Computed values

beta-SiC, Rh on the C site, q = +1, n_def = 1 × 10²⁰ cm⁻³, no scattering by free carriers by PBEsol (partly with r²SCAN force constants) + T-matrix and Boltzmann transport (remark: the same calculation in r2SCAN missed its lab check on dopants that give free carriers; the defect's scattering is probably a little low; from a small supercell, whose images affect the defect strongly) => mean phonon scattering rate at 2 THz due solely to defect-induced IFC changes 0.18 ns⁻¹, mean phonon scattering rate at 3 THz due solely to defect-induced IFC changes 1.2 ns⁻¹, mean phonon scattering rate at 4 THz due solely to defect-induced IFC changes 13 ns⁻¹, mean phonon scattering rate at 6 THz due solely to defect-induced IFC changes 49 ns⁻¹, mean phonon scattering rate at 8 THz due solely to defect-induced IFC changes 110 ns⁻¹, mean phonon scattering rate at 12 THz due solely to defect-induced IFC changes 88 ns⁻¹
zinc-blende BP (F-43m), W on B's site, charge +1, 2 unpaired electrons, no free-carrier scattering, 1e20 defects/cm³ by PBEsol (partly with r²SCAN force constants) + T-matrix and Boltzmann transport (remark: the same calculation in r2SCAN missed its lab check on dopants that give free carriers; leaves out scattering by the defect's spin or reorientation; from a small supercell, whose images affect the defect strongly) => mean phonon scattering rate at 1.5 THz due solely to defect-induced IFC changes 0.19 ns⁻¹, mean phonon scattering rate at 2 THz due solely to defect-induced IFC changes 0.64 ns⁻¹, mean phonon scattering rate at 3 THz due solely to defect-induced IFC changes 3.8 ns⁻¹, mean phonon scattering rate at 4 THz due solely to defect-induced IFC changes 17 ns⁻¹, mean phonon scattering rate at 6 THz due solely to defect-induced IFC changes 220 ns⁻¹, mean phonon scattering rate at 8 THz due solely to defect-induced IFC changes 170 ns⁻¹
zincblende GaAs (#216), H on the As site, charge state +2, off-center H, free-carrier scattering neglected, defect concentration 1×10²⁰ cm⁻³ by r²SCAN + T-matrix and Boltzmann transport (remark: this method missed its lab check on dopants that give free carriers; the defect's scattering is probably a little low; rough, as an atom is too loosely held to be harmonic) => mean phonon scattering rate at 0.5 THz due solely to defect-induced IFC changes 0.58 ns⁻¹, mean phonon scattering rate at 1 THz due solely to defect-induced IFC changes 100 ns⁻¹, mean phonon scattering rate at 1.5 THz due solely to defect-induced IFC changes 43 ns⁻¹, mean phonon scattering rate at 2 THz due solely to defect-induced IFC changes 110 ns⁻¹, mean phonon scattering rate at 3 THz due solely to defect-induced IFC changes 81 ns⁻¹, mean phonon scattering rate at 4 THz due solely to defect-induced IFC changes 31 ns⁻¹
cubic diamond (C), substitutional N, q = +1, n_def = 1 × 10²⁰ cm⁻³, no scattering by free carriers by r²SCAN + T-matrix and Boltzmann transport (remark: this method missed its lab check on dopants that give free carriers) => mean phonon scattering rate at 4 THz due solely to defect-induced IFC changes 0.0060 ns⁻¹, mean phonon scattering rate at 6 THz due solely to defect-induced IFC changes 0.032 ns⁻¹, mean phonon scattering rate at 8 THz due solely to defect-induced IFC changes 0.11 ns⁻¹, mean phonon scattering rate at 12 THz due solely to defect-induced IFC changes 0.62 ns⁻¹, mean phonon scattering rate at 16 THz due solely to defect-induced IFC changes 2.9 ns⁻¹, mean phonon scattering rate at 24 THz due solely to defect-induced IFC changes 14 ns⁻¹